Relaxed structures from a DFT study of these cases:
- an O vacancy with added H near the interface of monoclinic HfO2(001) on amorphous SiO2
- an O vacancy near the interface of monoclinic HfO2(001) on amorphous SiO2

They can include metastable forms and reference structures, such as a clean host or a free molecule. Learned potentials proposed many of the starting structures, and made any amorphous part.

A periodic cell (HHf50O177Si39, charge +2, net moment 1 μB), relaxed in r2SCAN:
267
Lattice="11.4649 0 0 0.1224 11.5557 0 0 0 26.6217" pbc="T T T"
O 0.527 4.076 0.046
O 10.489 1.836 0.1
O 2.898 8.634 0.106
O 7.945 8.839 0.109
O 3.45 11.318 0.087
O 1.181 6.727 0.212
O 6.161 4.152 0.292
O 2.793 2.293 0.506
O 9.647 5.305 0.519
O 0.603 9.308 0.519
O 7.463 0.253 0.621
Hf 5.69 11.404 0.658
O 5.475 6.999 0.766
Hf 3.563 6.773 0.953
Hf 10.008 9.015 0.969
Hf 0.787 2.232 1.204
Hf 7.768 4.493 1.228
Hf 9.135 0.785 1.393
Hf 4.732 3.185 1.357
Hf 2.418 10.099 1.546
Hf 0.137 5.579 1.567
Hf 6.837 7.996 1.669
O 1.198 0.312 1.777
O 8.316 2.689 1.812
O 3.621 4.888 1.755
O 5.859 9.731 1.888
O 10.645 7.356 2.01
O 5.485 1.453 2.356
O 10.143 10.692 2.412
O 0.923 3.774 2.534
O 7.762 6.168 2.46
O 3.303 8.356 2.582
O 10.824 1.75 2.732
O 8.626 8.674 2.732
O 6.307 4.03 2.815
O 1.686 6.274 2.819
O 3.864 10.968 2.786
O 3.554 2.848 3.23
O 10.33 5.111 3.226
O 8.15 0.556 3.289
O 1.254 9.733 3.277
O 5.909 7.586 3.503
Hf 0.342 11.554 3.64
Hf 7.15 2.294 3.663
Hf 2.636 4.616 3.674
Hf 9.509 6.968 3.699
Hf 4.851 9.349 3.738
Hf 3.987 1.054 4.014
Hf 10.871 3.351 4.13
Hf 1.785 7.931 4.115
Hf 8.685 10.306 4.093
Hf 6.335 5.69 4.15
O 1.948 0.785 4.408
O 8.866 3.028 4.512
O 4.335 5.405 4.468
O 6.674 10.032 4.466
O 11.24 7.548 4.582
O 5.879 1.309 5.039
O 1.317 3.629 5.089
O 8.231 5.925 5.114
O 10.565 10.54 5.069
O 3.662 8.239 5.169
O 11.15 1.46 5.327
O 6.606 3.776 5.376
O 2.074 6.076 5.41
O 8.965 8.387 5.391
O 4.386 10.713 5.36
O 3.61 2.033 5.914
O 10.51 4.396 5.95
O 1.382 8.975 5.927
O 8.297 11.309 5.948
O 5.976 6.591 6.062
Hf 1.603 1.734 6.254
Hf 8.495 4.055 6.316
Hf 3.948 6.362 6.349
Hf 10.872 8.631 6.333
Hf 6.299 10.964 6.283
Hf 9.924 0.417 6.709
Hf 5.337 2.739 6.694
Hf 0.786 5.072 6.745
Hf 3.128 9.645 6.733
Hf 7.714 7.356 6.771
O 2.151 11.434 7.047
O 4.359 4.515 7.108
O 6.741 9.137 7.12
O 9.014 2.247 7.166
O 11.348 6.876 7.264
O 6.239 1.046 7.675
O 1.655 3.371 7.69
O 10.901 10.277 7.684
O 8.6 5.668 7.76
O 4.032 7.954 7.784
O 0.119 1.296 7.91
O 7.038 3.631 7.969
O 2.457 5.93 8.03
O 4.8 10.518 7.952
O 9.37 8.207 8.077
O 2.013 9.278 8.523
O 8.869 0.084 8.586
O 4.306 2.424 8.56
O 11.146 4.721 8.606
O 6.702 7.061 8.693
Hf 1.098 11.093 8.842
Hf 7.917 1.873 8.896
Hf 3.339 4.208 8.919
Hf 5.704 8.823 8.944
Hf 10.255 6.526 9.049
Hf 4.736 0.582 9.278
Hf 0.132 2.899 9.296
Hf 7.138 5.211 9.37
Hf 2.547 7.537 9.422
Hf 9.408 9.827 9.4
O 2.725 0.239 9.664
O 5.125 4.932 9.772
O 7.416 9.574 9.775
O 9.637 2.385 9.942
O 0.553 7.085 10.001
O 2.006 3.144 10.248
O 6.622 0.827 10.283
O 11.298 10.104 10.3
O 0.44 1.017 10.425
O 8.996 5.386 10.369
O 4.451 7.752 10.404
O 7.333 3.32 10.514
O 2.861 5.569 10.611
O 5.13 10.211 10.571
O 9.728 7.954 10.805
O 4.334 1.557 11.092
O 2.166 8.798 11.121
O 11.251 3.852 11.228
O 9.039 10.865 11.293
Hf 2.316 1.334 11.39
O 6.773 6.134 11.483
Hf 9.205 3.697 11.559
Hf 4.785 5.889 11.556
Hf 7.055 10.476 11.644
Hf 0.19 8.233 11.692
Hf 10.658 0.164 11.776
Hf 6.145 2.205 11.797
Hf 1.524 4.598 11.969
Hf 3.902 9.336 11.952
O 2.793 11.043 12.348
O 5.094 3.921 12.402
Hf 8.41 7.057 12.393
O 7.447 8.766 12.436
O 1.553 6.818 12.574
O 2.58 2.948 12.752
O 7.189 0.669 12.921
O 0.854 0.828 12.927
O 9.68 1.581 12.929
O 11.565 10.114 12.865
O 7.681 3.07 13.021
O 4.114 7.537 12.974
O 9.393 5.032 13.05
O 5.32 10.603 13.112
O 10.554 7.166 13.203
O 3.341 5.228 13.263
Si 1.506 10.87 13.418
Si 3.982 3.352 13.495
O 4.84 1.776 13.559
O 0.486 4.793 13.624
Si 2.811 6.734 13.592
Si 8.244 1.697 13.682
Si 10.63 5.641 13.937
O 2.185 9.386 13.954
Si 4.967 0.24 14.198
O 8.052 6.893 14.357
O 3.667 11.484 14.906
O 3.871 3.531 15.06
O 2.452 7.144 15.119
O 1.317 11.432 15.205
O 8.131 1.654 15.298
O 5.979 0.291 15.442
Si 1.838 8.62 15.377
O 10.459 5.445 15.532
H 0.389 11.48 15.529
O 0.253 8.632 15.642
O 9.05 8.896 15.724
Si 8.154 7.518 15.823
Si 10.447 9.602 16.023
Si 2.735 11.103 16.136
Si 6.811 1.409 16.269
O 6.696 7.857 16.389
O 5.969 2.788 16.462
Si 4.569 3.623 16.5
O 2.594 9.536 16.489
O 4.73 5.198 16.787
O 8.825 6.627 17.018
Si 10.19 5.77 17.1
O 2.875 0.411 17.409
O 3.481 3 17.509
O 10.594 10.153 17.523
O 11.438 6.657 17.648
O 4.483 7.749 17.613
O 7.146 0.789 17.715
Si 6 8.335 17.758
O 6.247 9.926 17.817
Si 4.098 6.193 17.912
O 2.504 6.032 18.014
O 10.053 4.538 18.175
Si 2.948 1.745 18.345
Si 7.044 11.042 18.687
O 1.435 1.948 18.816
Si 1.12 6.378 18.766
Si 10.16 10.541 19.05
O 6.56 7.728 19.161
O 8.542 10.605 19.157
O 4.828 5.741 19.278
O 10.774 0.381 19.38
O 4.013 1.488 19.492
O 1.325 7.704 19.642
Si 10.677 4.348 19.701
O 0.63 5.141 19.686
Si 0.339 1.502 19.932
O 6.061 11.298 19.943
O 10.766 9.396 20.011
Si 6.047 6.472 20.051
O 10.909 2.818 20.15
O 7.288 5.481 20.279
Si 0.758 8.9 20.542
O 1.851 10.108 20.469
Si 4.849 0.722 20.638
O 9.727 4.953 20.855
O 1.17 0.971 21.231
O 5.784 1.785 21.388
Si 8.262 5.052 21.502
O 5.424 6.87 21.5
O 3.82 11.553 21.55
Si 2.219 11.223 21.605
O 5.181 4.234 21.965
O 7.709 3.618 22.084
O 0.599 8.447 22.085
Si 6.206 3.027 22.31
Si 5.004 5.73 22.574
O 8.25 6.211 22.655
O 1.748 10.595 23.043
O 3.516 5.852 23.125
Si 0.779 9.317 23.435
O 6.028 2.445 23.823
O 5.982 5.831 23.86
Si 7.377 6.603 23.98
O 10.805 9.794 23.971
O 10.136 0.684 24.322
O 7.103 8.165 24.254
O 11.215 2.982 24.407
O 1.714 4.643 24.364
O 8.296 10.397 24.496
O 3.521 1.417 24.571
Si 3.216 5.159 24.566
O 1.37 8.385 24.611
O 10.723 5.509 24.748
Si 9.823 10.751 24.804
Si 4.808 2.412 24.863
O 4.153 3.877 24.923
Si 0.326 4.35 25.054
Si 11.085 1.609 25.197
O 8.15 6.021 25.289
Si 7.281 9.406 25.288
O 1.124 1.078 25.677
O 3.451 6.193 25.73
O 5.949 10.196 25.71
Si 9.689 6.216 25.762
Si 2.762 1.088 25.967
O 10.145 7.725 26.007
Si 1.398 8.208 26.205
O 5.23 1.816 26.338
O 9.984 10.764 26.428

A periodic cell (HHf50O177Si39, charge -1), relaxed in r2SCAN:
267
Lattice="11.4649 0 0 0.1224 11.5557 0 0 0 26.6217" pbc="T T T"
O 10.484 1.867 0.116
O 0.521 4.105 0.064
O 2.883 8.658 0.107
O 7.94 8.858 0.121
O 3.447 11.344 0.079
O 1.159 6.752 0.212
O 6.174 4.184 0.296
O 2.784 2.324 0.502
O 9.644 5.338 0.526
O 0.592 9.337 0.519
O 7.459 0.284 0.617
Hf 5.685 11.438 0.691
O 5.449 7.045 0.782
Hf 3.539 6.804 1.004
Hf 9.999 9.046 0.998
Hf 0.78 2.261 1.232
Hf 7.768 4.521 1.257
Hf 9.124 0.816 1.419
Hf 4.741 3.216 1.37
Hf 0.134 5.611 1.6
Hf 2.414 10.129 1.561
Hf 6.827 8.015 1.697
O 1.195 0.343 1.77
O 8.321 2.718 1.815
O 3.629 4.911 1.757
O 5.873 9.767 1.894
O 10.638 7.386 2.013
O 5.484 1.476 2.335
O 10.137 10.719 2.407
O 0.923 3.803 2.547
O 7.756 6.199 2.469
O 3.302 8.393 2.581
O 10.819 1.778 2.738
O 8.622 8.701 2.742
O 6.306 4.053 2.822
O 1.709 6.306 2.805
O 3.872 11.004 2.766
O 3.568 2.885 3.23
O 10.332 5.148 3.235
O 8.143 0.588 3.292
O 1.254 9.77 3.275
O 5.901 7.618 3.51
Hf 0.218 0.038 3.665
Hf 7.154 2.335 3.702
Hf 2.643 4.649 3.706
Hf 9.502 7.007 3.74
Hf 4.85 9.391 3.759
Hf 3.987 1.086 4.035
Hf 1.783 7.967 4.148
Hf 8.676 10.336 4.126
Hf 10.873 3.385 4.167
Hf 6.336 5.723 4.193
O 1.947 0.83 4.39
O 8.866 3.07 4.511
O 4.337 5.439 4.47
O 6.669 10.048 4.48
O 11.24 7.579 4.581
O 5.878 1.354 5.029
O 1.327 3.674 5.092
O 8.237 5.967 5.12
O 10.563 10.586 5.056
O 3.666 8.288 5.164
O 11.155 1.502 5.32
O 4.386 10.765 5.336
O 6.615 3.82 5.384
O 2.08 6.121 5.407
O 8.971 8.429 5.402
O 3.609 2.067 5.908
O 1.377 9.004 5.92
O 8.291 11.338 5.945
O 10.515 4.425 5.958
O 5.976 6.633 6.072
Hf 1.601 1.77 6.281
Hf 6.288 10.979 6.329
Hf 8.492 4.096 6.358
Hf 3.943 6.407 6.393
Hf 10.87 8.664 6.373
Hf 9.911 0.457 6.733
Hf 5.33 2.778 6.731
Hf 0.796 5.11 6.788
Hf 7.699 7.418 6.84
Hf 3.137 9.689 6.76
O 2.135 11.471 7.011
O 8.995 2.277 7.147
O 4.372 4.564 7.107
O 6.758 9.188 7.163
O 11.361 6.916 7.271
O 6.242 1.076 7.665
O 1.662 3.394 7.688
O 10.898 10.317 7.659
O 8.6 5.699 7.766
O 4.023 7.992 7.774
O 0.11 1.339 7.893
O 4.782 10.557 7.905
O 7.041 3.664 7.979
O 2.457 5.944 8.028
O 9.377 8.236 8.088
O 2.007 9.338 8.499
O 8.879 0.125 8.581
O 4.315 2.484 8.552
O 11.163 4.758 8.604
O 6.722 7.107 8.729
Hf 7.908 1.906 8.93
Hf 1.086 11.141 8.851
Hf 3.363 4.25 8.963
Hf 10.261 6.565 9.099
Hf 5.666 8.863 9.082
Hf 4.742 0.595 9.301
Hf 0.142 2.932 9.318
Hf 7.161 5.25 9.411
Hf 2.531 7.598 9.445
Hf 9.387 9.865 9.458
O 2.681 0.354 9.615
O 5.158 4.97 9.775
O 7.4 9.632 9.794
O 9.636 2.461 9.899
O 0.567 7.065 10.013
O 6.647 0.866 10.286
O 2.011 3.18 10.253
O 11.321 10.132 10.264
O 0.405 1.054 10.41
O 9.034 5.39 10.366
O 4.39 7.688 10.351
O 7.344 3.355 10.531
O 4.927 10.412 10.459
O 2.887 5.565 10.632
O 9.775 7.956 10.795
O 4.332 1.605 11.093
O 2.173 8.798 11.103
O 11.263 3.873 11.237
O 9.053 10.859 11.282
Hf 2.311 1.327 11.412
O 6.828 6.2 11.502
Hf 9.215 3.703 11.586
Hf 4.835 5.968 11.574
Hf 0.255 8.253 11.716
Hf 6.972 10.377 11.693
Hf 10.661 0.15 11.776
Hf 6.142 2.211 11.809
Hf 1.549 4.602 11.971
Hf 4.011 9.358 11.992
O 5.115 3.968 12.399
O 2.85 11.105 12.424
Hf 8.473 7.114 12.484
O 1.571 6.795 12.574
O 7.824 8.889 12.672
O 2.599 2.956 12.761
O 0.137 10.103 12.821
O 7.196 0.694 12.92
O 0.833 0.839 12.874
O 9.673 1.652 12.859
O 7.674 3.11 13.037
O 4.14 7.493 12.992
O 9.443 5.017 13.088
O 10.594 7.16 13.248
O 5.335 10.648 13.16
O 3.335 5.21 13.296
Si 3.993 3.421 13.49
Si 1.514 10.888 13.46
O 4.871 1.829 13.576
Si 2.821 6.732 13.606
Si 8.253 1.724 13.655
O 0.53 4.778 13.658
O 2.223 9.305 13.864
Si 10.68 5.63 13.96
Si 4.996 0.298 14.23
O 8.075 6.821 14.447
H 10.248 10.658 14.986
O 3.66 0.04 15.064
O 3.928 3.576 15.072
O 2.454 7.134 15.135
O 1.31 11.302 15.074
O 8.202 1.711 15.287
Si 1.867 8.647 15.33
O 6.089 0.321 15.42
O 10.52 5.449 15.571
O 0.283 8.65 15.624
Si 8.176 7.4 15.926
O 9.131 8.708 15.998
Si 10.461 9.601 15.969
Si 2.606 11.132 16.034
Si 6.888 1.44 16.25
O 2.652 9.547 16.431
O 6.03 2.81 16.484
Si 4.612 3.613 16.509
O 6.713 7.794 16.47
O 4.753 5.181 16.871
Si 10.194 5.69 17.134
O 8.745 6.391 17.094
O 2.52 0.439 17.363
O 10.679 10.289 17.423
O 3.533 2.943 17.5
O 4.478 7.759 17.648
O 7.207 0.811 17.708
O 11.381 6.64 17.735
Si 5.997 8.351 17.785
O 6.285 9.94 17.831
Si 4.082 6.204 17.938
O 2.486 6.017 18.027
O 10.137 4.432 18.202
Si 2.912 1.694 18.284
Si 7.128 11.055 18.664
Si 1.111 6.369 18.797
Si 10.259 10.593 18.946
O 1.523 2.105 18.973
O 8.636 10.627 19.105
O 6.525 7.782 19.224
O 4.044 1.245 19.32
O 4.773 5.796 19.346
O 10.864 0.421 19.375
Si 10.705 4.322 19.747
O 1.367 7.688 19.676
O 0.638 5.15 19.76
O 10.848 9.433 19.916
Si 0.4 1.532 19.987
O 6.204 11.305 19.982
Si 6.01 6.52 20.088
O 10.938 2.817 20.283
O 7.248 5.515 20.293
Si 0.797 8.922 20.519
O 1.928 10.095 20.48
Si 4.891 0.688 20.562
O 9.694 4.952 20.846
O 1.214 0.946 21.281
O 5.71 1.88 21.267
Si 8.233 5.068 21.494
O 3.889 11.55 21.542
O 5.42 6.92 21.552
Si 2.288 11.21 21.614
O 5.139 4.286 21.979
O 7.662 3.636 22.068
O 0.579 8.499 22.07
Si 6.149 3.053 22.265
Si 4.989 5.774 22.611
O 8.236 6.223 22.656
O 1.827 10.574 23.054
O 3.505 5.912 23.168
Si 0.798 9.341 23.433
O 5.969 2.418 23.757
O 5.983 5.849 23.885
Si 7.377 6.627 23.99
O 10.839 9.865 23.965
O 10.109 0.727 24.34
O 7.095 8.187 24.263
O 11.204 3.014 24.426
O 1.713 4.653 24.378
O 8.31 10.396 24.494
O 3.489 1.447 24.57
Si 3.209 5.186 24.597
O 1.353 8.39 24.61
Si 4.788 2.425 24.849
O 10.729 5.543 24.76
Si 9.828 10.779 24.815
O 4.164 3.905 24.897
Si 0.323 4.378 25.078
Si 11.073 1.638 25.217
O 8.162 6.047 25.284
Si 7.28 9.43 25.306
O 1.11 1.091 25.668
O 5.955 10.232 25.714
O 3.437 6.2 25.772
Si 9.695 6.253 25.777
Si 2.745 1.113 25.975
O 10.139 7.766 26.002
Si 1.383 8.232 26.213
O 5.229 1.85 26.318
O 9.984 10.787 26.431

A periodic cell (HHf50O177Si39, charge +3), relaxed in r2SCAN:
267
Lattice="11.4649 0 0 0.1224 11.5557 0 0 0 26.6217" pbc="T T T"
O 0.552 4.079 0.041
O 10.486 1.847 0.093
O 2.911 8.631 0.116
O 7.958 8.859 0.135
O 3.45 11.311 0.095
O 1.186 6.733 0.202
O 6.123 4.144 0.281
O 2.789 2.287 0.499
O 0.611 9.312 0.519
O 7.463 0.264 0.609
O 9.684 5.285 0.579
Hf 5.693 11.406 0.643
O 5.489 6.997 0.773
Hf 3.574 6.771 0.944
Hf 10.016 9.023 0.974
Hf 0.783 2.238 1.2
Hf 7.737 4.511 1.205
Hf 4.709 3.177 1.344
Hf 9.129 0.802 1.385
Hf 0.151 5.587 1.573
Hf 2.418 10.1 1.551
Hf 6.839 8.008 1.68
O 1.198 0.319 1.785
O 8.298 2.707 1.8
O 3.609 4.889 1.758
O 5.854 9.742 1.895
O 10.655 7.368 2.023
O 5.476 1.46 2.351
O 10.134 10.706 2.409
O 0.92 3.777 2.536
O 7.764 6.173 2.464
O 3.3 8.362 2.589
O 10.815 1.76 2.729
O 8.627 8.681 2.745
O 6.298 4.047 2.807
O 1.69 6.283 2.827
O 3.851 10.97 2.803
O 3.538 2.846 3.229
O 8.14 0.568 3.286
O 10.352 5.13 3.256
O 1.24 9.736 3.276
O 5.904 7.593 3.51
Hf 0.21 0.003 3.632
Hf 7.136 2.306 3.649
Hf 2.633 4.619 3.672
Hf 9.509 6.972 3.703
Hf 4.841 9.354 3.741
Hf 3.977 1.058 4.015
Hf 10.86 3.358 4.127
Hf 6.329 5.697 4.148
Hf 1.778 7.94 4.113
Hf 8.672 10.318 4.089
O 1.937 0.782 4.422
O 8.851 3.046 4.506
O 4.328 5.41 4.475
O 6.665 10.033 4.479
O 11.234 7.559 4.593
O 5.866 1.316 5.041
O 1.304 3.635 5.098
O 8.222 5.93 5.129
O 10.549 10.546 5.07
O 3.649 8.245 5.176
O 11.134 1.462 5.325
O 6.588 3.784 5.376
O 2.062 6.081 5.416
O 8.954 8.39 5.411
O 4.377 10.717 5.372
O 3.593 2.046 5.915
O 1.368 8.997 5.926
O 10.497 4.388 5.969
O 8.284 11.315 5.953
O 5.966 6.603 6.071
Hf 1.588 1.741 6.248
Hf 8.479 4.065 6.308
Hf 3.937 6.367 6.347
Hf 10.861 8.643 6.329
Hf 6.288 10.968 6.287
Hf 9.912 0.423 6.697
Hf 5.318 2.747 6.689
Hf 0.775 5.077 6.74
Hf 3.113 9.653 6.732
Hf 7.7 7.361 6.782
O 8.974 2.239 7.15
O 4.341 4.522 7.12
O 2.153 11.454 7.073
O 6.735 9.147 7.152
O 11.327 6.881 7.265
O 6.213 1.057 7.684
O 1.639 3.38 7.707
O 10.876 10.289 7.689
O 8.584 5.667 7.79
O 4.012 7.964 7.788
O 0.099 1.308 7.906
O 7.012 3.643 7.971
O 2.434 5.942 8.032
O 4.782 10.521 7.967
O 9.354 8.208 8.108
O 1.984 9.283 8.519
O 8.836 0.084 8.599
O 4.269 2.421 8.568
O 11.137 4.734 8.622
O 6.67 7.056 8.705
Hf 1.073 11.1 8.836
Hf 7.89 1.88 8.865
Hf 3.311 4.212 8.919
Hf 10.254 6.524 9.037
Hf 5.661 8.815 8.95
Hf 4.679 0.586 9.28
Hf 0.137 2.906 9.298
Hf 7.106 5.214 9.377
Hf 2.509 7.546 9.416
Hf 9.382 9.838 9.4
O 2.695 0.202 9.72
O 5.102 4.92 9.783
O 7.39 9.529 9.833
O 9.622 2.437 9.887
O 0.508 7.139 10.008
O 6.593 0.799 10.287
O 1.998 3.138 10.286
O 11.257 10.112 10.301
O 0.412 1.022 10.412
O 4.403 7.744 10.406
O 7.331 3.299 10.51
O 8.961 5.446 10.452
O 2.817 5.567 10.598
O 5.087 10.213 10.581
O 9.68 7.969 10.873
O 4.317 1.533 11.121
O 2.128 8.841 11.116
O 11.236 3.868 11.244
O 8.997 10.843 11.313
Hf 2.276 1.309 11.434
O 6.732 6.139 11.496
Hf 9.209 3.628 11.559
Hf 4.726 5.893 11.553
Hf 7.002 10.583 11.568
Hf 0.198 8.265 11.74
Hf 10.652 0.146 11.767
Hf 6.123 2.224 11.792
Hf 1.532 4.585 11.996
Hf 3.832 9.377 11.982
Hf 8.505 6.899 12.243
O 5.051 3.889 12.392
O 7.355 8.726 12.473
O 2.789 11.081 12.499
O 1.523 6.82 12.556
O 9.642 1.689 12.796
O 2.567 2.924 12.805
O 7.202 0.707 12.884
O 0.782 0.831 12.896
O 11.517 10.12 12.878
O 7.635 3.115 13.035
O 9.345 5.05 13.049
O 4.103 7.58 12.982
O 5.394 10.569 13.116
O 3.317 5.275 13.201
O 10.547 7.137 13.231
H 6.917 8.636 13.329
Si 4.005 3.253 13.504
Si 1.434 10.891 13.543
O 4.827 1.716 13.603
Si 2.788 6.765 13.579
Si 8.248 1.743 13.65
O 0.465 4.775 13.666
Si 10.61 5.615 13.937
O 2.108 9.273 13.899
Si 5.014 0.174 14.25
O 8.037 7.012 14.295
O 3.977 3.65 15.021
O 2.427 7.092 15.123
O 1.334 11.33 15.142
O 3.832 11.313 15.055
O 8.231 1.667 15.262
O 6.144 0.248 15.387
Si 1.811 8.579 15.363
O 10.308 5.397 15.538
O 9.027 9.209 15.477
O 0.205 8.543 15.603
Si 8.249 7.764 15.657
Si 2.636 11.051 16.089
Si 6.915 1.386 16.236
O 6.043 2.746 16.398
Si 10.34 8.909 16.398
Si 4.658 3.596 16.471
O 2.539 9.465 16.494
O 6.997 7.692 16.613
O 9.578 7.368 16.822
O 4.881 5.141 16.851
Si 10.455 5.89 17.061
O 2.739 0.36 17.39
O 3.532 2.925 17.39
O 0.415 6.5 17.463
O 10.542 9.932 17.573
O 7.234 0.795 17.697
O 4.691 7.7 17.654
O 6.415 9.906 17.778
Si 6.175 8.323 17.871
Si 4.339 6.141 18.001
Si 2.953 1.708 18.258
O 9.989 4.899 18.256
O 2.775 5.959 18.264
Si 7.112 11.069 18.687
O 1.487 2.066 18.789
Si 1.327 6.328 18.816
Si 10.202 10.533 19.068
O 10.862 0.374 19.202
O 8.595 10.653 19.214
O 5.139 5.713 19.323
O 6.709 7.821 19.316
O 4.047 1.457 19.386
O 1.308 7.715 19.609
Si 10.691 4.425 19.729
O 0.68 5.141 19.697
Si 0.35 1.543 19.812
O 10.845 2.834 19.941
O 6.071 11.295 19.898
O 10.802 9.442 20.088
Si 6.236 6.525 20.176
O 7.504 5.583 20.406
O 1.899 10.111 20.45
Si 4.858 0.743 20.577
Si 0.806 8.912 20.556
O 9.856 4.918 21.011
O 1.129 0.989 21.14
O 5.803 1.813 21.314
O 3.688 0.068 21.508
Si 8.378 5.027 21.647
O 5.523 6.892 21.584
Si 2.211 11.271 21.56
O 5.243 4.255 21.948
O 7.752 3.585 22.116
O 0.676 8.441 22.093
Si 6.228 3.014 22.29
Si 5.053 5.723 22.61
O 8.342 6.13 22.847
O 1.733 10.653 23.004
O 3.55 5.853 23.115
Si 0.807 9.35 23.428
O 5.997 2.411 23.787
O 5.999 5.775 23.923
O 10.819 9.799 23.952
Si 7.384 6.548 24.105
O 10.129 0.686 24.319
O 1.685 4.719 24.339
O 7.116 8.117 24.318
O 11.256 2.97 24.399
Si 3.209 5.162 24.55
O 8.307 10.368 24.488
O 3.501 1.388 24.561
O 1.403 8.434 24.614
Si 4.784 2.391 24.837
O 10.666 5.471 24.772
Si 9.831 10.745 24.794
O 4.112 3.85 24.882
Si 0.324 4.353 25.053
Si 11.089 1.602 25.194
Si 7.294 9.397 25.304
O 8.106 5.985 25.459
O 1.116 1.053 25.688
O 3.473 6.176 25.728
O 5.958 10.187 25.709
Si 9.685 6.193 25.824
Si 2.754 1.072 25.966
O 10.135 7.708 26.024
Si 1.412 8.219 26.204
O 5.216 1.808 26.316
O 9.993 10.761 26.419
